tetragonal WSi2 (I4/mmm), Si antisite on the W site (Si_W) by RPBE + dilute-defect thermodynamics with r²SCAN vibrations (remark: not checked against measurements; may not be converged with the cell's size) => lg c_d at thermal equilibrium, 400 °C, stoichiometric material, c_d per lattice site -24.3, log10 of the equilibrium defect site fraction (per lattice site) at 400 °C, 0.2 at.% Si excess -9.2, log10 of the equilibrium defect site fraction (per lattice site) at 400 °C, 0.2 at.% W excess -52.3
orthorhombic Ni2Si (Pnma), Ni self-interstitial (Ni_i), two Ni atoms sharing one Ni site, pair axis roughly ∥ ⟨001⟩ by RPBE + dilute-defect thermodynamics with r²SCAN vibrations (remark: not checked against measurements) => lg c_d at thermal equilibrium, 400 °C, stoichiometric material, c_d per lattice site -19.9, log10 of the equilibrium defect site fraction (per lattice site) at 400 °C, 0.2 at.% Ni excess -18.6, log10 of the equilibrium defect site fraction (per lattice site) at 400 °C, 0.2 at.% Si excess -23.8